Simulation summary

At the transition-state theory on optB88-vdW//r2SCAN+rVV10 level, the reaction Ru(chd)(CO)3 → Ru(chd)(CO)2* + CO (Ru(chd)(CO)3 = tricarbonyl(1,3-cyclohexadiene)ruthenium) at a full inhibitor layer of (dimethylamino)trimethylsilane (bound by SiMe3(NMe2) + H* → SiC3H9* + C2H7N; 2.8 per nm²), less one molecule per cell, on OH-terminated amorphous SiO2 (4.1 OH nm⁻²) (A = 1.45 nm², P = 10 Pa) (remark: not checked against measurements; a product has no bond to the surface, and might desorb; one patch of a glass that a learned potential made; the slab has a lower form; with estimated vibrations) shows a log10 of the net rate per site in s⁻¹ at 150 °C, for this reaction in the absence of competing ones of -10.1, a log10 of the net rate per site in s⁻¹ at 250 °C, for this reaction in the absence of competing ones of -8.2 and a log10 of the net rate per site in s⁻¹ at 350 °C, for this reaction in the absence of competing ones of -7.0.